First-principles data

Formula & Space group & Case & Theory & Remark & Result \\
\hline
BSeS & P-1 & Sb_Se, 1 out of 12 & r²SCAN+D3(BJ) & - & net μ_spin per cell 1 μ_B; maximum site-projected spin moment 0.178 μ_B \\
HfSn4SSe9 & - & As substituting for Se (site 2 of 9) in a sheet, 1 in 18 & optB86b-vdW & doubtful & net μ_spin per cell 0.333 μ_B; maximum site-projected spin moment 0.085 μ_B \\
HfNb2Cr2N5 & R3m & Mo_Cr (site 1 of 2), 1 out of 8 & HSEsol & doubtful: the cells may differ in a second way, such as a distortion that only some of them made, so their differences needn't come from the stated change & net μ_spin per cell 16.09 μ_B \\
CrRuFeGe & R3m & In substituting for Ge, 1 in 8 & optPBE-vdW & doubtful & net μ_spin per cell 0.134 μ_B; maximum site-projected spin moment 2.030 μ_B \\
LaCr6S8 & R-3 & neutral Cr vacancy, 30-atom cell & HSE & doubtful: the run may have ended in a false, metastable or unconverged electronic or spin state & net μ_spin per cell 6 μ_B; maximum site-projected spin moment 2.913 μ_B \\
K2TiWN4 & I-4 & Ti_W⁰, 40 atoms/cell & r²SCAN+D3(BJ)-ATM & - & net μ_spin per cell 2 μ_B; maximum site-projected spin moment 0.277 μ_B \\
LiVN2 & I-42d & Sn_V, 1 out of 10 & HSE & - & net μ_spin per cell 1 μ_B; maximum site-projected spin moment 0.104 μ_B \\
CuC4N2H4Cl2 & - & Cd_Cu in a sheet, 1 out of 4 & GGA-PBEsol & doubtful: two programs disagree under PBEsol & net μ_spin per cell 1 μ_B; maximum site-projected spin moment 0.537 μ_B \\